Computed values

| Formula | Space group | Method | Elastic stiffness constant C44 [GPa] | Poisson's ratio from the Hill-averaged bulk and shear moduli | Polycrystalline longitudinal elastic wave velocity vl [km s⁻¹] | Transverse sound velocity vt of the polycrystalline aggregate [km s⁻¹] | θD from elastic constants [K] |
|---|---|---|---|---|---|---|---|
| Yb6NbO12 | R-3 | DFT (PBEsol) | 67.37 | 0.308 | 5.248 | 2.765 | 394.5 |